ScSbSeTe2 [C2/m, #12] / rVV10 / electron effective mass: 0.62 m_e
CoZnI3Br [P1] / LDA (remark: doubtful: the gap is so narrow that the bands may be inverted) / electron effective mass: 3.68 m_e
PbCaO3 [C2/m, #12] / r2SCAN / electron effective mass: 0.32 m_e
Sn2SrS3 [P-3m1, #164] / r2SCAN / electron effective mass: 0.25 m_e
LuBiV2O8 [I-4m2] / LDA / electron effective mass: 1.34 m_e
Cu2RbSc3O6 [C2/m, #12] / AK13 / electron effective mass: 0.91 m_e
In5P4As [Imm2, #44] / PBEsol / electron effective mass: 0.03 m_e
GaBi3Se6 [R3m, #160] / r²SCAN+D3(BJ) / electron effective mass: 0.26 m_e
In2Ba2O5 [C2/m, #12] / PBEsol / electron effective mass: 0.29 m_e
HfSiC2 [P3m1] / PBEsol / electron effective mass: 0.34 m_e
AuRb3Cl2 [I4/mmm, #139] / MS1 / electron effective mass: 0.52 m_e
AgNaLa2Ba2S6 [Amm2, #38] / PBEsol / electron effective mass: 0.73 m_e
CdSrSSe [R3m, #160] / PBEsol / electron effective mass: 0.16 m_e
ZnMg3Se2Te2 [R3m, #160] / HSE06 / electron effective mass: 0.17 m_e
KSeAsS [Cc, #9] / HSE06 / electron effective mass: 0.80 m_e
AgRbS [P63/mmc, #194] / r2SCAN / electron effective mass: 0.14 m_e
Cd2Be4S3Se3 [P3m1] / vdW-DF3-opt2 / electron effective mass: 0.26 m_e
Mg2Ca2AsSe2Cl [Imm2, #44] / MVS (remark: doubtful) / electron effective mass: 0.30 m_e
InGaAlN3 [P3m1] / LDA / electron effective mass: 0.15 m_e
Mg2Ca2Sr2Sb3As [Cm, #8] / SOGGA / electron effective mass: 0.26 m_e
PtHfSSe3 [Pm, #6] / HSE06+D3(BJ) (remark: doubtful) / electron effective mass: 0.38 m_e
Ag2SCl6 [C2/m, #12] / HLE17 / electron effective mass: 1.16 m_e
Zn3BeS4 [I-42m, #121] / AM05+U / electron effective mass: 0.23 m_e
LiBaAs [P63/mmc] / LDA / electron effective mass: 0.33 m_e